Simulation summary

MACE-MPA-0 (machine-learned potential) run on Sc3Rh2Zn [P4/mmm] finished: elastic constant C44 = 47.88 GPa, Poisson's ratio (Hill average) = 0.301, longitudinal speed of sound in a polycrystal = 4.912 km/s, transverse speed of sound in a polycrystal = 2.621 km/s, elastic Debye temperature = 336.3 K
MACE-MPA-0 (machine-learned potential) run on MgNi2B2 [I4/mmm] finished: elastic constant C44 = 87.99 GPa, Poisson's ratio (Hill average) = 0.280, longitudinal speed of sound in a polycrystal = 7.224 km/s, transverse speed of sound in a polycrystal = 3.991 km/s, elastic Debye temperature = 617.7 K
PBEsol run on β1-Cu3Al [Fm-3m] finished: elastic constant C44 = 115.8 GPa, Poisson's ratio (Hill average) = 0.383
PET-OMAD-S (machine-learned potential) run on Hg7S2Se3Te2 [R3m] finished: elastic constant C44 = 11.06 GPa, Poisson's ratio (Hill average) = 0.380, longitudinal speed of sound in a polycrystal = 2.847 km/s, transverse speed of sound in a polycrystal = 1.251 km/s, elastic Debye temperature = 136.3 K
SevenNet-l3i5 (machine-learned potential) run on ScLuO3 [P-6m2] finished: elastic constant C44 = 33.43 GPa, Poisson's ratio (Hill average) = 0.326, longitudinal speed of sound in a polycrystal = 6.171 km/s, transverse speed of sound in a polycrystal = 3.134 km/s, elastic Debye temperature = 414.4 K
PET-MAD-S 1.6 (machine-learned potential) run on CaInSeS [R3m] finished: elastic constant C44 = 34.70 GPa, Poisson's ratio (Hill average) = 0.263, longitudinal speed of sound in a polycrystal = 4.356 km/s, transverse speed of sound in a polycrystal = 2.472 km/s, elastic Debye temperature = 280.9 K
PET-OMAD-S (machine-learned potential) run on V2RhC [R3m] finished: elastic constant C44 = 79.60 GPa, Poisson's ratio (Hill average) = 0.310, longitudinal speed of sound in a polycrystal = 6.925 km/s, transverse speed of sound in a polycrystal = 3.632 km/s, elastic Debye temperature = 541.4 K
MACE-MPA-0 (machine-learned potential) run on NiWF6 [R-3] finished: elastic constant C44 = 31.09 GPa, Poisson's ratio (Hill average) = 0.224, longitudinal speed of sound in a polycrystal = 3.141 km/s, transverse speed of sound in a polycrystal = 1.873 km/s, elastic Debye temperature = 253.8 K
PET-MAD-S 1.6 (machine-learned potential) run on Cd2GeS4 [I-4] finished: elastic constant C44 = 22.71 GPa, Poisson's ratio (Hill average) = 0.292, longitudinal speed of sound in a polycrystal = 3.800 km/s, transverse speed of sound in a polycrystal = 2.061 km/s, elastic Debye temperature = 237.3 K
MACE-MPA-0 (machine-learned potential) run on NaBaLaBr6 [P3] finished: elastic constant C44 = 16.91 GPa, Poisson's ratio (Hill average) = 0.303, longitudinal speed of sound in a polycrystal = 3.125 km/s, transverse speed of sound in a polycrystal = 1.662 km/s, elastic Debye temperature = 175.4 K
SevenNet-0 (machine-learned potential) run on Al5N2As3 [R3m] finished: elastic constant C44 = 33.04 GPa, Poisson's ratio (Hill average) = 0.353, Vickers hardness (empirical estimate) = 4.334 GPa, longitudinal speed of sound in a polycrystal = 5.841 km/s, transverse speed of sound in a polycrystal = 2.780 km/s, elastic Debye temperature = 359.7 K
PET-OMat-S (machine-learned potential) run on ordered KNa0.5Li0.5S [P-4m2] finished: elastic constant C44 = 12.71 GPa, Poisson's ratio (Hill average) = 0.270, longitudinal speed of sound in a polycrystal = 4.717 km/s, transverse speed of sound in a polycrystal = 2.648 km/s, elastic Debye temperature = 302.2 K
PBEsol run on ordered In0.4Ga0.6Sb0.2As0.8 [R3m] finished: elastic constant C44 = 26.55 GPa, Poisson's ratio (Hill average) = 0.287, Vickers hardness (empirical estimate) = 4.303 GPa, longitudinal speed of sound in a polycrystal = 4.169 km/s, transverse speed of sound in a polycrystal = 2.280 km/s, elastic Debye temperature = 255.3 K
PET-OMat-S (machine-learned potential) run on LiCuInGaTe4 [I-4] finished: elastic constant C44 = 20.75 GPa, highest zone-centre vibration of the computed cell = 345.5 cm⁻¹, energy of mixing from Cu2InGaTe4 and Li2InGaTe4 in the I-4 structure = 8.682 meV/atom, Poisson's ratio (Hill average) = 0.295, longitudinal speed of sound in a polycrystal = 3.275 km/s, transverse speed of sound in a polycrystal = 1.765 km/s
Stillinger-Weber (force field) run on Cd7S2Te5 [R3m] finished: elastic constant C44 = 21.69 GPa, Poisson's ratio (Hill average) = 0.286, longitudinal speed of sound in a polycrystal = 3.723 km/s, transverse speed of sound in a polycrystal = 2.039 km/s, elastic Debye temperature = 215.1 K
PET-MAD-S 1.6 (machine-learned potential) run on CdHg6S7 [R3m] finished: elastic constant C44 = 10.09 GPa, Poisson's ratio (Hill average) = 0.400, longitudinal speed of sound in a polycrystal = 3.170 km/s, transverse speed of sound in a polycrystal = 1.293 km/s, elastic Debye temperature = 147.1 K